| Formula | Symmetry | System | Method | ΔE_sub [eV] |
|---|---|---|---|---|
| PdTe2O5 | C2/c | Se incorporated on the Te sublattice, 1 out of 8 | SevenNet-0 (machine-learned potential) | 0.75 |